With r2SCAN on HSE06 geometries, we obtain for P on Si's site next to interstitial H in 3C-SiC (space group F-43m) (3C polytype, charge +1, spin 1/2, about C3v symmetry, nucleus: Si with 4 C at 1.86 to 1.92 Å, 2.66 Å from the atom with the most spin, mean of 3 alike) (remark: this charge is never the stable one) a net spin within the atom's Voronoi cell of 0.030 electrons.
With HSE06, we obtain for substitutional S on the O site next to substitutional F on the O site (SO–FO) in monoclinic HfO₂ (space group P2₁/c, no. 14) (charge 0, spin 1/2, on the O site with 3 Hf at a mean 2.08 Å and the O site with 3 Hf at a mean 2.08 Å, about C1 symmetry, nucleus: F with 3 Hf at 2.14 to 2.30 Å, part of the defect, 2.3 Å from the atom with the most spin) (remark: this charge is never the stable one) a net spin within the atom's Voronoi cell of 0.048 electrons, a s-projected spin magnetization within the atom's PAW sphere of 0.001 electrons and a p-orbital spin population in the atom's PAW sphere of 0.004 electrons.
With PBEsol on HSE06 geometries, we obtain for a substitutional Zn impurity next to a substitutional Bi impurity (ZnSi–BiSi) in Si (charge 0, spin 1/2, about Cs symmetry, nucleus: Si with 4 Si at 2.36 Å, 3.75 Å from the atom with the most spin, mean of 2 alike) (remark: probably depends on the cell's size) a net spin within the atom's Voronoi cell of 0.023 electrons.